Simulation summary

We ran r²SCAN on HSE06 geometries on the complex formed by Si substituting for La and Sr substituting for La (Si(La)–Sr(La)) in hexagonal La2O3 (+1 charge state, S = 1/2, symmetry close to C1) (remark: a lower, rearranged state exists) and found that its integrated spin density summed over all La sites is -0.01 electrons, its integrated spin density summed over all O sites is 1.01 electrons, its integrated spin density summed over all Si sites is 0.00 electrons and its integrated spin density summed over all Sr sites is 0.00 electrons.